Q: What does r²SCAN give for Heusler PbPd2Sc?
A: The Sc 3d orbital occupancy per atom is 1.7, the occupied Sc 3d band center relative to the Fermi level is -2.48 eV, the Pd 4d orbital occupancy per atom is 9.4, the occupied Pd 4d band center relative to the Fermi level is -3.31 eV, the Pb 6s orbital occupancy per atom is 1.5 and the occupied Pb 6s band center relative to the Fermi level is -9.38 eV.

Task: estimate the r²SCAN result for Al4Np (Imma).
Answer: net magnetic moment μ 0.00 Bohr magnetons per atom

Q: What does r²SCAN give for IrMo2Ti8 (C2/m)?
A: The maximum ρλ over the transport axes is 17.1 ×10⁻¹⁶ Ω m².

Task: estimate the r2SCAN+U result for LuO6Sr2W (C2/m).
Answer: maximum integrated spin magnetization within an atomic sphere 0.42 μB

Q: What does r2SCAN+U+rVV10 give for Cl6MnZn (P-31m)?
A: The Zn 3d orbital occupancy per atom is 10, the occupied Zn 3d band center relative to the valence band maximum is -5.21 eV, the Mn 3d orbital occupancy per atom is 5.0, the occupied Mn 3d band center relative to the valence band maximum is -4.01 eV, the Cl 3p orbital occupancy per atom is 5.4 and the occupied Cl 3p band center relative to the valence band maximum is -1.88 eV.

Q: What does r²SCAN give for In3La2Zn3 (Pmmm)?
A: The volume-specific absorption cross-section σ_abs/V of a small sphere in H₂O (400–700 nm) is 21 μm²/μm³ and the volume-specific absorption cross-section σ_abs/V of a small sphere in H₂O (700–1350 nm) is 3.0 μm²/μm³.

Task: estimate the r²SCAN result for BaY2Zn6 (P6/mmm).
Answer: shear modulus 26.2 GPa, Young's modulus of elasticity 67.9 GPa, negative ratio of transverse to axial strain 0.29, density ρ 5.96 g/cm3, bulk modulus under hydrostatic loading 52.7 GPa and Ranganathan–Ostoja-Starzewski anisotropy index 0.39

Q: What does r²SCAN give for antiperovskite CLa3Sn?
A: The La–C nearest-neighbor distance is 2.61 Å and the La–Sn nearest-neighbor distance is 3.69 Å.

Q: What does r²SCAN give for Pa2CHTe2 (Ibam)?
A: The density of states at the Fermi level with spin-orbit coupling is 0.65 per eV per atom.

Q: What does r2SCAN+rVV10 give for LiEuSb (Pnma)?
A: The DOS(EF) is 0.15 per eV per atom.

Task: estimate the r²SCAN result for Ir4SnTiZn2 (P4/mmm).
Answer: Ir–Zn nearest-neighbor distance 2.65 Å, Ti–Ir nearest-neighbor distance 2.65 Å and Ir–Sn nearest-neighbor distance 2.71 Å

Q: What does r2SCAN+rVV10 shifted to the HSE06 gap give for C4H16In2N2S7Sb2 (C2/c)?
A: The direct-transition absorption onset at α = 1 × 10⁴ cm⁻¹ is 3.75 eV, the calculated E_onset − Eg is 0.09 eV, the direct-transition absorption onset at α = 10 × 10⁴ cm⁻¹ is 4.01 eV, the direct absorption coefficient at 589 nm is 0.00 per μm and the limiting efficiency of a 0.5-micrometre-thick solar cell based on the direct absorption spectrum is 0.4 %.

Q: What does r²SCAN give for Ge2Nb2Ru3 (R3m)?
A: The energy above hull (E_hull) is 0.0 meV atom⁻¹, the cohesive energy Ec is 6.11 eV per atom and the density ρ is 9.49 g/cm3.

Q: What does r²SCAN give for AsCaPd (P63/mmc)?
A: The volume-specific absorption cross-section σ_abs/V of a small sphere in H₂O (400–700 nm) is 24 μm²/μm³ and the volume-specific absorption cross-section σ_abs/V of a small sphere in H₂O (700–1350 nm) is 8.6 μm²/μm³.

Q: What does r²SCAN give for La8Al2Sn (Immm)?
A: The volume-specific absorption cross-section σ_abs/V of a small sphere in H₂O (400–700 nm) is 17 μm²/μm³ and the volume-specific absorption cross-section σ_abs/V of a small sphere in H₂O (700–1350 nm) is 4.1 μm²/μm³.

Q: What does r²SCAN give for the 193Ir nuclear gamma resonance (NGR) spectrum of IrK3O5 (P3121)?
A: The isomer shift at Ir nuclei with respect to a metallic Ir absorber is 2.03 mm/s.